r2SCAN predicts that the IrSi/AlGaAs2(110) contact has an areal energy density of the interface of 1.35 J m-2.
r2SCAN+rVV10 gives cubic BaSe(100) with a cubic BP(110) overlayer an interfacial work of separation of 0.622 J m-2, a minimum interfacial distance of 2.22 Å and an interface dipole Δ of 2.48 eV.
r2SCAN+rVV10 with HSE06 band edges predicts that the cubic Ca3SnO(110)/rhombohedral AlF3(10-14) heterointerface has a valence-band edge of Ca3SnO above that of AlF3 of 9.16 eV and a conduction-band edge of Ca3SnO above that of AlF3 of -1.35 eV.
r2SCAN+rVV10 predicts that tetragonal CuGaSe2(110) with a tetragonal InGaSb2(100) [zincblende (110)] overlayer has an interfacial work of separation of 0.503 J m-2, a minimum interfacial distance of 2.55 Å and an interface dipole Δ of -0.327 eV.
HSE06 with spin–orbit coupling predicts that the InGaP (31.25% In)/GaAs interface on a (001) GaAs substrate has a conduction-band edge of GaAs above that of In0.3125Ga0.6875P of -0.264 eV, a valence-band edge of In0.3125Ga0.6875P above that of GaAs of -0.392 eV, a calculated band gap Eg of In0.3125Ga0.6875P of 1.96 eV and a calculated band gap Eg of GaAs of 1.30 eV.
r2SCAN+rVV10 gives cubic GaAs(110) with a monoclinic Pb2O3(100) overlayer an interfacial work of separation of 1.08 J m-2, a minimum interfacial distance of 1.75 Å and an interface dipole Δ of 0.171 eV.
r2SCAN+rVV10 with HSE06 band edges gives P63/mmc BN(0001) on P-3m1 CaCd2As2(0001), fit 2 a valence-band edge of BN above that of CaCd2As2 of -2.70 eV and a conduction-band edge of BN above that of CaCd2As2 of 1.92 eV.
r2SCAN+rVV10 predicts that cubic SiGe(110) with a cubic Tl2PtCl6(110) overlayer has an interfacial work of separation of 0.778 J m-2, a minimum interfacial distance of 2.12 Å and an interface dipole Δ of 0.783 eV.
r2SCAN+rVV10 with HSE06 band edges predicts that Fm-3m SrSe(100) on Cm B4C(010) has a valence-band edge of SrSe above that of B4C of -0.378 eV and a conduction-band edge of SrSe above that of B4C of -1.22 eV.
r2SCAN+rVV10 predicts that rhombohedral KNdS2(10-14) with a tetragonal KrF2(112) overlayer, lattice match 2 has an interfacial work of separation of 3.72 J m-2, a minimum interfacial distance of 1.66 Å and an interface dipole Δ of 3.86 eV.
r2SCAN+rVV10 predicts that hexagonal LaSeF(10-10) with a cubic ScSb(100) overlayer has a minimum interfacial distance of 2.02 Å and an interface dipole Δ of 0.539 eV.
r2SCAN+rVV10 gives rhombohedral InSe(0001) with a rhombohedral BaSiF6(11-20) overlayer an interfacial work of separation of 0.194 J m-2, a minimum interfacial distance of 2.97 Å and an interface dipole Δ of 0.222 eV.
r2SCAN+rVV10 gives cubic Ca3SnO(110) with a tetragonal MgF2(100) overlayer an interfacial work of separation of 0.595 J m-2, a minimum interfacial distance of 2.21 Å and an interface dipole Δ of 1.41 eV.
r2SCAN+rVV10 predicts that orthorhombic TiSi(001) with a CsCl-type NdHg(110) overlayer has an interfacial work of separation of 2.14 J m-2, a minimum interfacial distance of 2.73 Å and a ΔΦ (NdHg relative to TiSi) of -0.544 eV.
r2SCAN+rVV10 predicts that orthorhombic Ru2Si(100) with a trigonal Ta2C(0001) overlayer has an interfacial work of separation of 5.94 J m-2, a minimum interfacial distance of 2.50 Å and a ΔΦ (Ta2C relative to Ru2Si) of 0.567 eV.
r2SCAN+rVV10 with HSE06 band edges gives hexagonal Nb5N6(0001) on a hexagonal MgTe(10-10) substrate (remark: this method failed a lab check: a barrier's change between two metals on one substrate) a φBn of 0.987 eV and a φBp of 2.13 eV.
r2SCAN+rVV10 gives Ia-3 Pr2O3(110) on Cmc21 BaMgF4(010) an interfacial work of separation of 1.38 J m-2, a minimum interfacial distance of 2.40 Å and an interface dipole Δ of -1.39 eV.
r2SCAN+rVV10 gives rhombohedral Al2O3(11-23) with a rhombohedral KLaO2(10-14) overlayer, lattice match 2 an interfacial work of separation of 1.97 J m-2, a minimum interfacial distance of 1.74 Å and an interface dipole Δ of -2.22 eV.
r2SCAN+rVV10 with HSE06 band edges predicts that the orthorhombic GeS(001)/tetragonal Ba4Sb2O(001) heterointerface has a valence-band edge of GeS above that of Ba4Sb2O of -1.43 eV and a conduction-band edge of GeS above that of Ba4Sb2O of -0.701 eV.
r2SCAN+rVV10 with HSE06 band edges gives I41/amd YVO4(100) on I-42d AgAlTe2(101) a valence-band edge of YVO4 above that of AgAlTe2 of -3.64 eV and a conduction-band edge of YVO4 above that of AgAlTe2 of -1.14 eV.
r2SCAN predicts that trigonal Mg2O3Zn (P-3m1) has a total magnetic moment per atom of 0.00 μB/atom.
r2SCAN+rVV10 predicts that the PtTe2/SnS monolayer contact has an unrelaxed W_sep of 0.356 J m-2, a vertical distance between the monolayer and the surface of 3.24 Å, a contact work function of 4.40 eV and a ΔE_vac on adding the sheet of -0.186 eV.
r2SCAN+rVV10 with HSE06 band edges gives the trigonal CaZn2As2(10-11)/orthorhombic Cu2CdGeS4(010) heterointerface a valence-band edge of CaZn2As2 above that of Cu2CdGeS4 of 1.41 eV and a conduction-band edge of CaZn2As2 above that of Cu2CdGeS4 of 0.922 eV.
r2SCAN+rVV10 gives hexagonal GaN(10-10) with a tetragonal CsAgO(100) overlayer, lattice match 2 an interfacial work of separation of 0.930 J m-2, a minimum interfacial distance of 1.81 Å and an interface dipole Δ of -1.83 eV.